First-principles data

formula & symmetry & system & method & result \\
\hline
SrIn2P2 & P63/mmc & (10-10)-oriented surface & learned potential, on a structure that it relaxed and DFT didn't & E_ads(O) from an ML potential on its own relaxed geometry without DFT relaxation 0.04 eV; E_ads(S) from an ML potential on its own relaxed geometry without DFT relaxation -0.90 eV; oxygen adsorption energy minus sulfur adsorption energy from a machine-learning force field (MLFF), on an MLFF-optimised structure not optimised by DFT 0.94 eV \\
PtHg2 & P-62m & (11-21) surface, slab: large & learned potential, on a structure that it relaxed and DFT didn't & E_ads(O) from an ML potential on its own relaxed geometry without DFT relaxation 1.66 eV; adsorption energy of OH predicted by a machine-learned interatomic potential on its own optimized structure, with no DFT optimization 0.66 eV; O adsorption energy minus OH adsorption energy from a machine-learned potential (geometry optimised with that potential, not DFT) 1.00 eV \\
Rb3B4C32 & P2/m & (010)-oriented surface & learned potential, on a structure that it relaxed and DFT didn't & E_ads(O) from an ML potential on its own relaxed geometry without DFT relaxation 2.26 eV \\
Pt2CuAg & R-3m & (0001)-oriented surface & learned potential, on a structure that it relaxed and DFT didn't & E_ads(O) from an ML potential on its own relaxed geometry without DFT relaxation 1.81 eV; adsorption energy of OH predicted by a machine-learned interatomic potential on its own optimized structure, with no DFT optimization 0.83 eV; O adsorption energy minus OH adsorption energy from a machine-learned potential (geometry optimised with that potential, not DFT) 0.98 eV \\
KNb4Si8N16 & P-6m2 & (0001)-oriented surface, slab: large & learned potential, on a structure that it relaxed and DFT didn't & E_ads(O) from an ML potential on its own relaxed geometry without DFT relaxation 0.68 eV \\
Hf2Al3C4 & P63/mmc & (0001) surface & learned potential, on a structure that it relaxed and DFT didn't & E_ads(O) from an ML potential on its own relaxed geometry without DFT relaxation -1.62 eV \\
Sc2S3 (scandium(III) sulfide) & Fddd & (010)-oriented surface & learned potential, on a structure that it relaxed and DFT didn't & E_ads(O) from an ML potential on its own relaxed geometry without DFT relaxation 1.42 eV \\
Fe3Rh2Ga & Immm & (001)-oriented surface, slab: large & learned potential, on a structure that it relaxed and DFT didn't & E_ads(O) from an ML potential on its own relaxed geometry without DFT relaxation 0.61 eV \\
CsNb5W4Si18N36 & P-6 & (0001)-oriented surface, slab: large & learned potential, on a structure that it relaxed and DFT didn't & E_ads(O) from an ML potential on its own relaxed geometry without DFT relaxation 1.99 eV \\
ScTaN & P4/nmm & (001)-oriented surface, slab: large & learned potential, on a structure that it relaxed and DFT didn't & E_ads(O) from an ML potential on its own relaxed geometry without DFT relaxation -0.94 eV \\
Ba4NiFeMo2O12 & P4/mmm & (101)-oriented surface & learned potential, on a structure that it relaxed and DFT didn't & E_ads(O) from an ML potential on its own relaxed geometry without DFT relaxation 0.79 eV; adsorption energy of CO predicted by a machine-learned interatomic potential on its own optimized structure, with no DFT optimization -1.50 eV; O adsorption energy minus CO adsorption energy from a machine-learned potential (geometry optimised with that potential, not DFT) 2.30 eV \\
Ni3Cu6Ag2Au2Al6 & I4/mmm & (110)-oriented surface, slab: large & learned potential, on a structure that it relaxed and DFT didn't & E_ads(O) from an ML potential on its own relaxed geometry without DFT relaxation -0.61 eV \\